r2SCAN run on Ga₃Pt₄TaY₂ in P-4m2, No. 115 finished: shear modulus of elasticity = 31.0 GPa, Young's modulus = 87.1 GPa, Poisson's ratio σ = 0.40, density ρ = 12 g/cm3, inverse volume compressibility = 149 GPa, elastic anisotropy index Aᵁ = 2.5
r2SCAN run on Al₂Zn₃Au₈ in Cmmm, No. 65 finished: Vzz(Al) = 1.31 ×10²¹ V/m², Al-site field-gradient asymmetry parameter = 0.32, magnitude of the Al quadrupole coupling constant = 4.63 MHz, highest Al NQR frequency = 1.36 MHz
r2SCAN run on AlGa₃Ag in P6₃mc, No. 186 finished: hyperbolic window width = 0.00 eV, average interband ε₂ between 800 and 2500 nm = 113
r2SCAN run on Ag2TeO4 in C2/m finished: shear modulus of elasticity = 29.8 GPa, Young's modulus = 81.7 GPa, Poisson's ratio σ = 0.37, density ρ = 7.16 g/cm3, inverse volume compressibility = 99.6 GPa, elastic anisotropy index Aᵁ = 4.9